[r²SCAN] heavily tellurium-doped AlAs (F-43m, 1.4×10²¹ dopant atoms/cm³ on 6.25% of the arsenic sites), neutral dopants on a regular lattice, r2SCAN cell of the dopant-free crystal, SOC off (remark: the same calculation in HSE06 missed its lab check): calculated change in the band gap on doping (between the host-like band edges) = 0.007 eV
[r²SCAN] α-Ga2O3 (R-3c) with Cl on 4.17% of the O sites (2.6×10²¹ cm⁻³), periodic array of neutral dopants, at the undoped r2SCAN lattice, no spin-orbit coupling (remark: the same calculation in HSE06 missed its lab check): calculated change in the band gap on doping (between the host-like band edges) = 0.051 eV